Computed values

When tetragonal Al3Li (I4/mmm) is calculated with DFT-r2SCAN, the electronic density of states near the Fermi level (within about 0.2 eV) is 0.320 states/eV per atom and the ⟨vF⟩ is 11.17 10⁵ m/s. When tetragonal Al2CoNb (I-4m2) is calculated with LDA (VWN), the electronic density of states near the Fermi level (within about 0.2 eV) is 0.762 states/eV per atom and the ⟨vF⟩ is 2.638 10⁵ m/s. When orthorhombic NiFeB (Fmmm) is calculated with DFT-PBE, the electronic density of states near the Fermi level (within about 0.2 eV) is 0.829 states/eV per atom, the spin polarization near EF is -6.56 % and the largest atomic spin magnetic moment is 1.603 μB. We ran DFT-PBEsol on cubic HgTi3 (Pm-3n) (at the lattice parameters of Ti3Ir) and found that its electronic density of states near the Fermi level (within about 0.2 eV) is 0.745 states/eV per atom. We ran DFT-PBE on hexagonal Ga6AgIr (P-6m2) and found that its electronic density of states near the Fermi level (within about 0.2 eV) is 0.395 states/eV per atom. We ran r2SCAN+rVV10 on tetragonal ZnCd2N2 (I4/mmm) and found that its electronic density of states near the Fermi level (within about 0.2 eV) is 0.080 states/eV per atom. When orthorhombic GaCuCoSb (Pmc2_1) (-1% (001) biaxial strain) is calculated with DFT-PBEsol, the electronic density of states near the Fermi level (within about 0.2 eV) is 0.337 states/eV per atom, the strain-induced change in total energy is 0.839 meV atom⁻¹ and the mean in-plane stress (negative in compression) is -0.829 GPa. When CsCl-type GaNi (-1% (110) biaxial strain) is calculated with vdW-DF2, the electronic density of states near the Fermi level (within about 0.2 eV) is 0.535 states/eV per atom, the ⟨vF⟩ is 6.021 10⁵ m/s, the strain-induced change in total energy is 1.683 meV atom⁻¹ and the mean in-plane stress (negative in compression) is -1.759 GPa. We ran DFT-PBEsol on ScTaPd6 (P4/mmm) (-3% uniaxial strain along [110]) (remark: doubtful) and found that its electronic density of states near the Fermi level (within about 0.2 eV) is 0.225 states/eV per atom. We ran DFT-r2SCAN on Zr2CSn MAX phase (P63/mmc) and found that its electronic density of states near the Fermi level (within about 0.2 eV) is 0.369 states/eV per atom. When delta′-niobium mononitride (P6_3/mmc) (+3% (0001) biaxial strain) is calculated with DFT-r2SCAN, the electronic density of states near the Fermi level (within about 0.2 eV) is 0.213 states/eV per atom, the ⟨vF⟩ is 4.721 10⁵ m/s, the strain-induced change in total energy is 41.56 meV atom⁻¹ and the mean in-plane stress (negative in compression) is 20.07 GPa. We ran RPBE on tetragonal PbLi2NP (P4/mmm) and found that its electronic density of states near the Fermi level (within about 0.2 eV) is 0.596 states/eV per atom, its Hill shear modulus is 30.35 GPa, its Young's modulus E in the Hill approximation is 77.26 GPa, its single-crystal elastic constant C11 is 115.8 GPa, its single-crystal elastic constant C12 is 33.45 GPa and its single-crystal elastic constant C13 is 24.91 GPa. When SbBP2 (R3m) is calculated with MS2, the electronic density of states near the Fermi level (within about 0.2 eV) is 0.268 states/eV per atom and the ⟨vF⟩ is 5.581 10⁵ m/s. We ran r2SCAN+rVV10 on beta-iron monotelluride and found that its electronic density of states near the Fermi level (within about 0.2 eV) is 0.553 states/eV per atom, its ⟨vF⟩ is 3.815 10⁵ m/s, its spin polarization near EF is 18.67 % and its largest atomic spin magnetic moment is 2.686 μB. Experimentally, it has an ordered moment of 2 μB (for Fe). We ran DFT-PBEsol on InAl (R-3m) and found that its electronic density of states near the Fermi level (within about 0.2 eV) is 0.448 states/eV per atom and its ⟨vF⟩ is 13.49 10⁵ m/s. When rhombohedral Ni3Y2PCl (R3m) ([0001] axis strained uniaxially by -2%) is calculated with DFT (LDA), the electronic density of states near the Fermi level (within about 0.2 eV) is 0.526 states/eV per atom. When orthorhombic NiZrSi2 (Pmn2_1) (+1.5% (100) biaxial strain) is calculated with WC, the electronic density of states near the Fermi level (within about 0.2 eV) is 0.294 states/eV per atom. We ran DFT-r2SCAN on rhombohedral Al3B2As3Bi2 (R3m) (4 GPa) and found that its electronic density of states near the Fermi level (within about 0.2 eV) is 0.089 states/eV per atom. When hexagonal ScBN2 (P-6m2) is calculated with SCAN, the electronic density of states near the Fermi level (within about 0.2 eV) is 0.430 states/eV per atom and the ⟨vF⟩ is 1.806 10⁵ m/s. We ran DFT-PBEsol on rhombohedral NiCoSi4 (R-3m) and found that its electronic density of states near the Fermi level (within about 0.2 eV) is 0.177 states/eV per atom. When tetragonal NiCoHfSi2 (I-4m2) (+0.75% (100) biaxial strain) is calculated with DFT-PBE, the electronic density of states near the Fermi level (within about 0.2 eV) is 0.543 states/eV per atom, the spin polarization near EF is 9.73 % and the largest atomic spin magnetic moment is 0.550 μB. We ran PBE+D2 on cubic elemental selenium (Pm-3m) and found that its electronic density of states near the Fermi level (within about 0.2 eV) is 0.483 states/eV per atom and its ⟨vF⟩ is 16.28 10⁵ m/s. We ran DFT-PBE on an isolated sheet of SnZrSe4 (in-plane uniaxial ε = +0.5%, ⊥ shortest lattice translation) and found that its electronic density of states near the Fermi level (within about 0.2 eV) is 0.196 states/eV per atom. We ran DFT-r2SCAN on Ga3AlN2P2 (Cm) (-2.4% uniaxial strain along [010]) and found that its electronic density of states near the Fermi level (within about 0.2 eV) is 0.034 states/eV per atom, its strain-induced change in total energy is 5.973 meV atom⁻¹ and its uniaxial stress (tension positive) is -5.179 GPa.